{"compound": "Ba2YCu4O8", "space_group": "Cmmm", "system": "substitutional Li impurity at the Cu site (site 1 of 2), Li doping level: 12.5%", "method": "PBEsol", "density of states within about 0.4 eV of the Fermi level [states/eV per atom]": 0.337}
{"compound": "MoSi2-type Ti2Pd", "space_group": "I4/mmm", "system": "substitutional As impurity at the Pd site, 1 out of 9", "method": "PBEsol", "density of states within about 0.4 eV of the Fermi level [states/eV per atom]": 0.827}
{"compound": "CaCo4P2", "space_group": "P4_2/mnm", "system": "neutral P monovacancy, 28-atom supercell", "method": "HSE06", "remark": "doubtful: the cells may be in different spin or electronic states, so their differences needn't come from the stated change", "density of states within about 0.4 eV of the Fermi level [states/eV per atom]": 0.212, "net spin moment of the cell [μB]": 27.56}
{"compound": "ordered CoAs0.25Sb0.75", "space_group": "Pmm2", "system": "substitutional Bi impurity at the Sb site (site 2 of 3), 1 out of 12", "method": "HSE06", "density of states within about 0.4 eV of the Fermi level [states/eV per atom]": 0.459}
{"compound": "LaAuSi", "space_group": "P-6m2", "system": "substitutional K impurity at the La site, 1 out of 8", "method": "vdW-DF-cx", "density of states within about 0.4 eV of the Fermi level [states/eV per atom]": 0.645}
{"compound": "Sc7Si2Te2", "space_group": "Imm2", "method": "r²SCAN+rVV10", "density of states within about 0.4 eV of the Fermi level [states/eV per atom]": 0.879}
{"compound": "TaSi2", "space_group": "P3_212", "system": "substitutional Lu impurity at the Ta site, 1 out of 9", "method": "mBEEF", "density of states within about 0.4 eV of the Fermi level [states/eV per atom]": 0.259}
{"compound": "CoCuSn2", "space_group": "P-6m2", "method": "r²SCAN-L", "density of states within about 0.4 eV of the Fermi level [states/eV per atom]": 0.713}
{"compound": "NbRh", "space_group": "P4/mmm", "system": "Sb substituting for Rh, 1 in 16", "method": "PBEsol", "density of states within about 0.4 eV of the Fermi level [states/eV per atom]": 0.791}
{"compound": "Ba6Pt2Au", "space_group": "P-31m", "system": "substitutional La impurity at the Ba site, 1 out of 18", "method": "r2SCAN", "density of states within about 0.4 eV of the Fermi level [states/eV per atom]": 0.699}
{"compound": "TiV3O8", "space_group": "Immm", "method": "GAM", "density of states within about 0.4 eV of the Fermi level [states/eV per atom]": 0.500, "spin polarisation near the Fermi level [%]": 98.83, "largest spin moment on one atom [μB]": 1.135}
{"compound": "LaGe5", "space_group": "Immm", "system": "substitutional Sn impurity at the Ge site (10-fold site), 1 out of 20", "method": "PBEsol+D3(BJ)", "density of states within about 0.4 eV of the Fermi level [states/eV per atom]": 0.422}
{"compound": "CV2", "space_group": "P-3m1", "system": "substitutional Bi impurity at the vanadium site, 1 out of 18", "method": "r2SCAN", "density of states within about 0.4 eV of the Fermi level [states/eV per atom]": 0.514}
{"compound": "Ta4Nb2VC7", "space_group": "R3m", "system": "substitutional Si impurity at the C site (site 6 of 7), Si doping level: 14.3%", "method": "PBEsol", "density of states within about 0.4 eV of the Fermi level [states/eV per atom]": 0.448}
{"compound": "WP2", "space_group": "Cmc21", "system": "Sr substituting for W, 1 in 12", "method": "TM", "density of states within about 0.4 eV of the Fermi level [states/eV per atom]": 0.262}
{"compound": "Ru5Rh", "space_group": "P-6m2", "method": "PBEsol", "density of states within about 0.4 eV of the Fermi level [states/eV per atom]": 0.872}